MACE-MPA-0 (machine-learned potential) predicts that AlRu4Ti5 (P4/mmm) has a formation energy of -0.67 eV/atom.

LDA gives Sc4MnPd2Zn (R-3m) (remark: doubtful: it includes the strain energy of another functional's geometry) a formation energy of -0.49 eV/atom.

HSE06+D3(BJ) gives HfS6Zr2 (C2/m) (remark: doubtful: it includes the strain energy of another functional's geometry) a formation energy of -1.84 eV/atom.

SevenNet-l3i5 (machine-learned potential) predicts that Co7Rh (P-6m2) has a formation energy of 0.01 eV/atom.

r2SCAN-L gives GaInO4Zn (R3m) (remark: doubtful: it includes the strain energy of another functional's geometry) a formation energy of -1.82 eV/atom.

BEEF-vdW gives OTi2Zr2 (P4/mmm) a formation energy of -1.07 eV/atom.

LDA gives NaAgC2N2 (R-3m) a formation energy of 0.08 eV/atom.

r²SCAN gives Zr3Pt3Al2Ga (Amm2) (remark: doubtful: it relaxed to a cell whose proportions differ from the given one's by over 8%) a formation energy of -1.13 eV/atom.